Simulation summary

Task: estimate the DFT (r2SCAN) result for La2Ag4GaAl3 (space group P-4m2).
Answer: (ρλ)_max (worst transport axis) 20.2 ×10⁻¹⁶ Ω m²

Q: What does r2SCAN+rVV10 give for PbIBr (space group P3m1, no. 156)?
A: The closest Pb–Br contact distance is 3.05 Å and the closest Pb–I contact distance is 3.22 Å.

Task: estimate the DFT (r2SCAN) result for Pd₈BBi₂ (space group C2/m, no. 12).
Answer: real dielectric function ε_1(633 nm) -4.7 and imaginary relative permittivity (2nk) at 633 nm 16

Q: What does DFT (r2SCAN) give for the manganese gallium sulfide Mn₂GaS₄ (space group Fd3̄m, no. 227)?
A: The interband contribution to ε_2 at 3 eV is 4.3 and the interband contribution to ε_2 at 5 eV is 7.4.

Q: What does r2SCAN+rVV10 give for C9H3N3 (space group C2/c)?
A: The m_e* is 2.70 mₑ.

Q: What does r2SCAN + spin-orbit coupling give for the sodium lutetium beryllium selenide NaLuBeSe₃ (space group Cmcm, no. 63)?
A: The spin splitting ΔE_VB is 0.00 meV, the coefficient α of the SOC-induced valence-band spin splitting is 0.00 eV Å, the energy separation of the spin-split conduction bands is 0.00 meV and the spin-splitting parameter α of the conduction band is 0.00 eV Å.

Task: estimate the r2SCAN+rVV10 result for the yttrium copper tin telluride YCuSnTe₃ (space group Pnma, no. 62).
Answer: 5s-projected electron count per Te site in the occupied bands 1.8, tellurium 5s band centre (filled states only, valence band top at zero) -11.19 eV, 5p-projected electron count per Te site in the occupied bands 4.6 and tellurium 5p band centre (filled states only, valence band top at zero) -2.65 eV

Task: estimate the DFT (r2SCAN) result for the calcium magnesium palladium antimonide Ca₂MgPd₄Sb₃ (space group P4̄m2, no. 115).
Answer: DOS at E_F with SOC 0.42 per eV per atom